DFT results

formula & symmetry & case & method & remark & result \\
\hline
amorphous InGaZnO₄ & - & In atom (bonded to 6 O; 3.00 Å from the defect) at interstitial H (charge +1; as a hydroxyl; nearest metals In at 2.5 Å, Ga at 2.5 Å, Zn at 2.5 Å, In at 2.5 Å and In at 3.0 Å) & DFT-r2SCAN & such values missed their lab check, which had only other elements; a learned potential made the glass & QCC C_Q for In-115 -190 MHz; quadrupolar asymmetry 0.68 \\
WO₂(CH₃)Cl* → WO₂Cl* + CH₃* on W(110) & - & - & harmonic transition-state theory on optB88-vdW//rev-vdW-DF2 & the same calculation in rev-vdW-DF2 missed its lab check on barriers; an earlier saddle may be higher; the saddle is mainly another motion than the bond's breaking & log10 of the rate constant of the forward reaction in s⁻¹ at 200 °C 7.1; log10 of the rate constant of the forward reaction in s⁻¹ at 300 °C 7.9; log10 of the rate constant of the forward reaction in s⁻¹ at 400 °C 8.5; 300 °C reverse rate constant per site at unit coverages, log10(k/s⁻¹) 4.6 \\
interstitial O in amorphous In-Ga-Zn oxide (In:Ga:Zn = 1:3:2) & - & at a site where it rests at charge 0 as a peroxide ion, with O bonded to Ga at 1.87 Å, Zn at 2.05 Å, and O bonded to Zn at 2.07 Å, In at 2.14 Å & DD-PBE0 & a learned potential made the glass; not checked against measurements, and a related check on crystals missed; a single hole may be bound too weakly; one site in one model; a lower form of another sort isn't counted & effective U of the defect -1.28 eV \\
diamond-cubic Ge & Fd-3m & C on Ge's site next to N on Ge's site, at the measured lattice, charge -1, atom: N with 3 Ge at 1.94 Å, part of the defect & PBEsol ΔSCF on r2SCAN geometries & such values missed their lab check; one k-point can split like atoms by about 0.3 eV; less sure, as charge may have moved towards the hole & N 1s XPS chemical shift vs. N on the Ge site (q = -1) 0.21 eV \\
isolated neutral Be–Rh atom pair & - & lowest-lying state found, measured from the free-atom dissociation limit & scalar-relativistic ωB97M-V & not checked against measurements & interaction potential at an internuclear distance of 0.9 Å 45.99 eV; interaction potential at an internuclear distance of 1 Å 26.98 eV; interaction potential at an internuclear distance of 1.1 Å 15.65 eV; interaction potential at an internuclear distance of 1.2 Å 8.868 eV; interaction potential at an internuclear distance of 1.3 Å 4.421 eV; interaction potential at an internuclear distance of 1.4 Å 1.466 eV \\
the gas-phase dissociation NbF3Cl2 → NbF2Cl2 + F & - & - & r2SCAN-D4//ωB97X-D3(BJ) & not checked against measurements & bond dissociation energy (BDE) at 0 K 5.12 eV \\
single interstitial Ru atom in a-Hf₄₁Si₁₁N₄₈ & - & initially placed in the largest voids and relaxed, averaged over sites & PBEsol on r2SCAN geometries & the same calculation in r2SCAN missed its lab check; a learned potential made the glass; single hops understate the barrier to diffusion & single-hop diffusion barrier, easiest hop 1.48 eV; insertion energy at the transition state of the easiest hop, with respect to bulk Ru 1.39 eV \\
Mo(CH₂CHCH₂)(CH₂CHCH)* → Mo(CH₂CHCH₂)* + CH₂CHCH* on Mo(110) & - & - & r2SCAN+rVV10//rev-vdW-DF2 & the same calculation in rev-vdW-DF2 missed its lab check; the barrier may be too low, as DFT didn't follow the whole path & forward barrier Ea,fwd, referenced to the adsorbed reactant 0.95 eV \\
theta-aluminum oxide & - & Mg on the Al site, lowest-energy configuration for each charge state & DFT-HSE06 & the supercell may bias an open shell's anisotropy; not checked against measurements & CTL (0/-1) referenced to the valence band edge, cell volume changed hydrostatically by -1.5% 0.561 eV; CTL (0/-1) referenced to the valence band edge, cell volume changed hydrostatically by +1.5% 0.590 eV; CTL (0/-1) referenced to the valence band edge, -2% in-plane biaxial strain on (001) 0.552 eV; CTL (0/-1) referenced to the valence band edge, +2% in-plane biaxial strain on (001) 0.593 eV; thermodynamic transition level ε(0/-1) relative to the valence band maximum, uniaxial stress along [100] giving -1% strain 0.569 eV; thermodynamic transition level ε(0/-1) relative to the valence band maximum, uniaxial stress along [100] giving +1% strain 0.580 eV \\
inward diffusive transport of F at the mixed Al–Ir termination of IrAl(110) & - & fluorine at 2.0 atoms per nm², moving from its lowest energy minimum at depths up to 2.15 Å to its lowest at depths of 2.15 to 4.3 Å & rev-vdW-DF2 + harmonic transition-state theory & not checked against measurements; a whole plane shifted sideways, so it may depend on the slab's size & common logarithm of the first-order rate constant (s⁻¹) at 200 °C 4.8; common logarithm of the first-order rate constant (s⁻¹) at 300 °C 6.2; common logarithm of the first-order rate constant (s⁻¹) at 400 °C 7.1 \\
Si dangling bond with two Si and one O back bonds near the Si(001)/HfO₂ interface & - & 0.4 Å into the Si from interface 1, the upper (001) face of Si against HfO2, total charge 0, reaction: Si• + H2O → Si-OH + H & r2SCAN+rVV10 & one path at one site in one model; the released atom ends up bonded, not free; not checked against measurements & forward reaction barrier 1.30 eV; reverse activation energy 1.62 eV; reaction energy -0.32 eV \\
Ir(111) with one fcc-bound O atom per four top-layer Ir atoms (2×2 periodicity) & - & C atom (in C9H15Pt; bonded to H, 2 C and Pt; one of 3 alike) of the adsorbed product of the step Pt(MeCp)Me3 → C9H15Pt* + H* (Pt(MeCp)Me3 dissociates at a C-H bond of the ring's methyl), coverage 0.98 × 10¹⁴ cm⁻² & PBEsol ΔSCF on r2SCAN+rVV10 geometries & its lab check passed, but had no case like this; the product may have lower forms & C 1s core-level binding energy relative to EF (calibrated against one experimental peak) 284.63 eV \\